Simulation summary

| compound | space group | case | theory | remark | result |
|---|---|---|---|---|---|
| TaNbO5 | Pmn21 | (100) surface, 3.8 Å film | revTPSS | - | valence band maximum below the vacuum level 6.74 eV |
| tetragonal Co2 Ni1 Si6 (100) | I4/mmm, #139 | 7.6 Å thick film | DFT-PBE | doubtful: the cells may differ in a second way, such as a distortion that only some of them made, so their differences needn't come from the stated change | mean nearest-neighbour (NN) spacing 2.315 Å; height difference between the highest and lowest nuclei in the film 6.056 Å; closest atom–atom distance 2.264 Å |
| rock-salt HfN | - | substitutional sulfur impurity at the nitrogen site (S_N), sublattice concentration 1/27 | DFT-PBE | - | a-axis length 4.560 Å; mean dopant-site bond length (CN = 6) 2.441 Å; change in average atomic volume 1.744 % |
| rhombohedral ordered PbS₀.₅Se₀.₅ | R3̄m, #166 | neutral sulfur vacancy defect (Vac_S), 28-atom cell, chemical potentials of the pure elements | PET-MAD-S 1.6 (machine-learned potential) | - | formation enthalpy 2.79 eV |
| monoclinic Mn3 Pd1 Te4 | C2/m, #12 | substitutional nickel impurity at the manganese site (Ni_Mn) (next to 2 Mn and 6 Te), sublattice concentration 1/12 | DFT-PBE | - | a-axis length 13.95 Å; length of lattice vector b 4.151 Å; lattice parameter c 7.215 Å; mean dopant-site bond length (CN = 8) 2.806 Å; change in average atomic volume -1.413 % |
| trigonal C9 Ge5 Si1 Sn3 | P31m, #157 | substitutional antimony impurity at the tin site (Sb_Sn), sublattice concentration 1/6 | DFT-PBEsol | - | calculated largest Eg near the Fermi energy 0.717 eV; calculated E_gap (HOMO-LUMO) 0.000 eV |
| Tl2WCl6 | Fm-3m | (110) surface, 7.1 Å film | DFT-PBE | - | surface energy γ 0.05 J m-2 |
| cubic Re2 Ta1 Ti1 (110) | Fm3̄m, #225 | 6.7 Å thick film | DFT-PBE | - | electronic density of states near the Fermi level (within about 0.2 eV) 1.171 states/eV per atom |
| rhombohedral Bi1 Mn1 Sb1 Te4 | R3m, #160 | freestanding sheet, 1L nanosheet | PBE+D3(BJ) | - | valence band maximum below the vacuum level 4.46 eV |
| La5Pb3 | P63/mcm | Cd substituting for Pb, 16.7% Cd | DFT-PBE | - | electronic density of states near the Fermi level (within about 0.4 eV) 1.268 states/eV per atom |
| monoclinic ordered MoSe₀.₅S₁.₅ | Cm, #8 | - | PBE+D3(BJ) | - | a-axis length 11.02 Å; length of lattice vector b 6.363 Å; lattice parameter c 7.100 Å; crystal density 5.690 g/cm^3; mean nearest-neighbour (NN) spacing 2.420 Å; angle between the a and c axes of the conventional cell 120.6 ° |
| GaAl3N4 | Cm | (010) surface, 7.9 Å film | DFT-PBE | - | surface energy γ 2.07 J m-2 |
| RhPt | R-3m | (11-20) surface, 6.9 Å film | DFT-PBE | - | electronic density of states near the Fermi level (within about 0.2 eV) 1.991 states/eV per atom |
| tetragonal Hf1 O6 Pb2 Zr1 | P4/mmm, #123 | - | HSE03 | - | calculated energy band gap 3.27 eV |
| ordered Mg₀.₇₅Cd₀.₂₅ | - | (101̄1)-cut slab, thickness of about 7 Å, with substitution of the outermost Cd by Ag | DFT-PBEsol | - | vacuum work function 3.78 eV |
| tetragonal Al2 Nb1 Ni1 | I4̄m2, #119 | - | DFT-PBEsol | without LO-TO splitting | highest phonon wavenumber at q = 0 (without LO–TO splitting) 373 cm^-1 |
| trigonal S1 Se1 Ti1 | P3̄m1, #164 | - | rev-vdW-DF2 | doubtful | electronic density of states near the Fermi level (within about 0.4 eV) 0.339 states/eV per atom |
| rhombohedral Ag2 Cl6 Re1 | R3̄, #148 | - | HSEsol | - | calculated E_gap (HOMO-LUMO) 2.255 eV; max. atomic spin moment ms 2.577 Bohr magnetons |
| tetragonal As2 Ru2 Sr1 | I4/mmm, #139 | - | DFT-PBEsol | - | mean atomic volume 19.1 Å^3/atom |
| CoNiCu | P3m1 | - | MACE-MPA-0 (machine-learned potential) | - | bulk modulus 172 GPa |
| rhombohedral Ga1 O4 Tl1 Zn1 | R3m, #160 | - | DFT-PBEsol | - | conduction-band effective mass 0.12 mₑ |
| InGaPAs | Pmm2 | S substituting for P, 1 in 8 | DFT-PBEsol | - | calculated E_gap (HOMO-LUMO) 0.000 eV; calculated largest Eg near the Fermi energy 0.312 eV |
| orthorhombic Hf1 N4 Ti1 Zr2 | Pmm2, #25 | - | DFT (r2SCAN) | - | a-axis length 3.121 Å; length of lattice vector b 5.395 Å; lattice parameter c 5.398 Å |
| Al6C3N2 | R-3m | - | hybrid DFT (HSE06) | - | calculated E_gap (HOMO-LUMO) 0.245 eV |